Calculated properties

Task: estimate the LAK on r2SCAN geometries result for an H atom (of a hydroxyl; nearest O at 0.971 and 1.84 Å; its O has Zn at 1.94 Å (which has 5 O), In at 2.41 Å (5 O)) at interstitial H (charge -1; as a hydroxyl; nearest metals Zn at 2.3 Å, Ga at 2.3 Å, In at 2.5 Å, Ga at 2.8 Å and In at 2.8 Å) in amorphous InGaZnO4 (cooled at 3 K/ps) (remark: such values missed their lab check, which had only other elements; a learned potential made the glass; it may ionize in a larger cell; metals trap two of the electrons, and in HSE06 such forms are almost never as stable as charge +1).
Answer: quadrupole coupling C_Q of ²H 0.276 MHz and field-gradient asymmetry η 0.03

Q: What does PBEsol on HSE06 geometries give for Cu on Ti's site in anatase TiO2 in I41/amd (charge +2, spin 5/2, about Cs symmetry, nucleus: O with 3 Ti at 1.91 to 2.01 Å, 3.78 Å from the atom with the most spin, mean of 2 alike) (remark: a lower, rearranged state exists)?
A: The isotropic ¹⁷O hyperfine coupling a is -1.48 MHz, the axial ¹⁷O hyperfine coupling b (A∥ = a + 2b) is -2.19 MHz, the quadrupole coupling eQVzz/h of ¹⁷O is -1.12 MHz and the net spin on the atom (in its Voronoi cell) is 0.070 electrons.

Q: What does HSE06 on r2SCAN+rVV10 geometries give for HfO2 in the antipolar Pbca structure with a cation-site Ce doping level of 6.25% (clamped to the polar phase's (001) plane at +2% biaxial strain, in its own lowest orientation, one quasi-random Hf30Ce2O64 cell) (remark: not checked against measurements)?
A: The highest filled level relative to the polar Pca21 film's (aligned at the anions) is -0.11 eV and the lowest empty level relative to the polar Pca21 film's (aligned at the anions) is 0.07 eV.

Q: What does ωB97M-V//r2SCAN+rVV10 give for the reaction O-H* + SiH4 → O-SiH3* + H2 on amorphous Al2O3 with 7.2 OH/nm² (1.11 nm² cell) (remark: r2SCAN+rVV10 missed its lab check on barriers; a higher saddle may lie on the way; an unconfirmed saddle; one patch of a glass that a learned potential made; other bonds change too; the slab has a lower form)?
A: The transition-state energy (relative to the separated reactants) is 0.55 eV.

Task: estimate the r²SCAN result for a Ga atom (bonded to 4 O; 3.21 Å from the defect) at interstitial H (charge -1; as H on metal; nearest metals Ga at 1.6 Å, Zn at 2.1 Å, Ga at 2.7 Å, Ga at 3.1 Å and Ga at 3.2 Å) in amorphous In-Ga-Zn oxide (In:Ga:Zn = 1:2:1) (remark: not checked against measurements; a learned potential made the glass; usually not the lowest form at this charge; includes a lasting rearrangement of the glass; without the cell's charged background, about 0.2 eV higher per unit of positive charge; with the core hole its sign may differ).
Answer: initial-state Ga 1s binding-energy shift (relative to its element's mean in the defect-free film) 0.22 eV and initial-state Ga 1s binding-energy shift (relative to the same atom without the defect) 0.40 eV

Q: What does r²SCAN give for the antiphase boundary on (110) in InP in F-43m (after sliding sideways from the ideal structure, under 2% compressive biaxial strain in the plane)?
A: The expansion normal to the fault is 0.004 Å.

Task: estimate the PBE0-D3(BJ) result for the gas-phase reaction Mo((CH3)3CN)2Cl2 → Mo((CH3)3CN)2Cl + Cl (remark: not checked against measurements).
Answer: reaction enthalpy at 298 K 409.8 kJ/mol and reaction entropy at 298 K and 1 bar 151 J/(mol K)

Task: estimate the PBE0-D3(BJ) result for the gas-phase reaction TaOCl3 → TaOCl2 + Cl.
Answer: bond dissociation enthalpy at 298 K 468.7 kJ/mol and reaction entropy at 298 K and 1 bar 146 J/(mol K)

Task: estimate the r2SCAN+rVV10 result for benzotriazole adsorbed on bare Ru(0001) (coverage 0.99 per nm², intact).
Answer: deformation energy of the surface 0.35 eV, deformation energy of the adsorbate 2.18 eV, interaction energy of the deformed adsorbate and surface -5.65 eV and nonlocal dispersion term of the adsorption energy -1.00 eV

Q: What does r2SCAN+rVV10 give for one NH3 molecule in amorphous SiO2 (low density) (at one cell's lowest site, centred 2.16 Å from the nearest atom of the undisturbed glass, closest contact N to Si 1.90 Å, at rest) (remark: the glass is a bond-switching model)?
A: The Bader charge of the molecule is 0.06 e, the longest bond length in the molecule is 1.027 Å, the largest displacement of an atom of the glass is 1.34 Å, the strain energy of the glass is 1.89 eV and the strain energy that stays once the gas is removed is 0.31 eV.

Q: What does HSE06 ΔSCF on r2SCAN geometries give for Ge on Y's site in cubic Y2O3 in Ia-3 (charge +1, on the Y site with 6 O at 2.25 to 2.33 Å, atom: O with 1 Ge at 1.82 Å and 3 Y at 2.50 to 2.55 Å, 1.8 Å from the defect) (remark: such values missed their lab check)?
A: The core-level O 1s binding-energy shift (relative to the perfect crystal) is 1.26 eV.

Task: estimate the GGA-PBEsol result for the P21/c monoclinic phase of HfO2 with La dopants on 6.25% of cation sites and Nb co-dopants on 6.25% (clamped to the polar phase's (001) plane at -2% biaxial strain, in its own lowest orientation, one quasi-random Hf28La2Nb2O64 cell) (remark: not checked against measurements).
Answer: calculated band gap (counting any defect levels) 3.0 eV

Task: estimate the harmonic transition-state theory on RPBE//rev-vdW-DF2 result for SiCl3N(CH3)2* → N(CH3)2* + SiCl3* on Si-terminated tetragonal MoSi2(112) (remark: a lower path, on which other bonds change too, may exist; only an estimate, as no saddle converged; the reactant is unbound in this method, so this means little).
Answer: log10 of the forward rate constant in s⁻¹ (200 °C) 3.9, log10 of the forward rate constant in s⁻¹ (300 °C) 5.6 and log10 of the forward rate constant in s⁻¹ (400 °C) 6.8

Q: What does HSE give for Ta at an interstitial site in 4H-silicon carbide (4H polytype, charge 0, spin 1/2, about C3v symmetry, nucleus: C with 4 Si at 1.79 to 2.00 Å and 1 Ta at 2.20 Å, 2.2 Å from the atom with the most spin, mean of 3 alike)?
A: The isotropic ¹³C hyperfine coupling a is 4.17 MHz, the axial ¹³C hyperfine coupling b (A∥ = a + 2b) is 4.36 MHz, the net spin on the atom (in its Voronoi cell) is 0.063 electrons, the net s spin on the atom (in its PAW sphere) is 0.001 electrons and the net p spin on the atom (in its PAW sphere) is 0.021 electrons.

Task: estimate the GGA-PBEsol result for a perovskite cell of 8 BaTiO3 units with 7 of its barium atoms replaced by calcium (one quasi-random cell, stress-free, space group Pm) (remark: not checked against measurements).
Answer: lowest zone-center optical phonon (40-atom cell, no LO-TO splitting) 56 cm-1 and highest zone-center optical phonon (40-atom cell, no LO-TO splitting) 810 cm-1

Q: What does r2SCAN + T-matrix and Boltzmann transport give for a substitutional Al dopant in c-silicon (charge -1, no free-carrier scattering, 1e20 defects/cm³) (remark: this method missed its lab check on dopants that give free carriers)?
A: The lattice thermal conductivity at 300 K (free paths limited by boundaries to 20 nm) is 16.3 W/(m K), the lattice thermal conductivity at 300 K (free paths limited by boundaries to 100 nm) is 37.8 W/(m K) and the lattice thermal conductivity at 300 K (free paths limited by boundaries to 1000 nm) is 73.6 W/(m K).

Task: estimate the ωB97M-V//ωB97X-D3(BJ) result for the encounter complex for gas-phase conversion of Ni(CH2CHCH2)2 and Zn(C2H5)2 into Ni(CH2CHCH2)(C2H5) and Zn(CH2CHCH2)(C2H5) by ligand exchange (singlet) (remark: not checked against measurements).
Answer: enthalpy at 298 K relative to the separated reactants -17.2 kJ/mol

Task: estimate the r²SCAN result for H at an interstitial site in ditantalum nitride (Ta2N) in P-31m (most stable site, H next to 6 Ta and 2 N, H taken from H2 gas) (remark: not checked against measurements).
Answer: solution energy (without zero-point energy) 0.29 eV and solution energy (with zero-point energy) 0.29 eV

Task: estimate the RPBE result for the non-symmetric (2 -1 2)/(3 -7 14) boundary between C11b WSi2 crystallites misoriented by 39° (remark: not checked against measurements; a lower structure may exist).
Answer: grain boundary energy 2.11 J/m²

Task: estimate the RPBE//rev-vdW-DF2 result for cleavage of fluorine from surface-bound SiFN(CH3)2, with SiN(CH3)2 and F both staying adsorbed, on CoSi2(111) terminated by silicon.
Answer: activation barrier from the adsorbed reactant 0.61 eV

Q: What does r2SCAN-D4//ωB97X-D3(BJ) give for the gas-phase ion-pair formation e⁻ + PMe2(SMe) → PMe2⁺ + SMe⁻ + e⁻ (remark: not checked against measurements)?
A: The thermochemical threshold energy at 0 K is 9.05 eV.

Task: estimate the HSE result for an N dangling bond (backed by three Ga) near the interface of Al2O3 on GaN(0001) (1.1 Å into the GaN from interface 2, the N face, (000-1), of GaN against Al2O3, total charge +1, reaction: among the atoms of N-H + H on an anion, a step that breaks N-H, Al-O, Al-O, Al-O and O-H and forms N-H, Al-O, O-Al, Al-O and O-H) (remark: one path at one site in one model; a more direct path may be much lower; not checked against measurements).
Answer: energy of the transition state relative to the neutral dangling bond alone, H2 in the gas and a hole at the valence edge of GaN -2.55 eV

Task: estimate the rev-vdW-DF2 result for COOH on O-precovered Mo(110) (6.2 O/nm²) (1.12 nm² cell).
Answer: net Bader charge on the adsorbate -0.64 e, work function change on adsorption 0.02 eV and highest harmonic wavenumber of the adsorbate 3415 cm-1

Task: estimate the r2SCAN+rVV10 result for a SrRuO3/t-BaTiO3 (P4mm)/SrRuO3 (001) junction with SrO-terminated electrodes at zero bias (short circuit) (17 cation planes thick, ending in TiO2, cubic perovskite SrRuO3 strained to fit the film, abrupt single-domain model, with Zr in place of all the outermost cations at its top interface, polarized toward the top interface, planes counted from the interface that the polarization points away from) (remark: not checked against measurements).
Answer: out-of-plane polar cation-anion offset in cation plane 7 0.12 Å, out-of-plane polar cation-anion offset in cation plane 8 0.09 Å, out-of-plane polar cation-anion offset in cation plane 9 0.11 Å, out-of-plane polar cation-anion offset in cation plane 10 0.10 Å, out-of-plane polar cation-anion offset in cation plane 11 0.12 Å and out-of-plane polar cation-anion offset in cation plane 12 0.10 Å